First-principles data

Formula	Space group	Case	Method	Remark	Result
TaSbSe5	Pm, monoclinic	at 1 gigapascals	DFT-LDA	doubtful: it relaxed to a cell whose proportions differ from the given one's by over 8%	calculated VBM–CBM gap 0.00 eV
Ag2NiSn	Pmn21, orthorhombic	biaxially strained by -1.6% in the (010) plane	DFT (PBE)	-	density of states within about 0.2 eV of the Fermi energy 0.473 states/eV per atom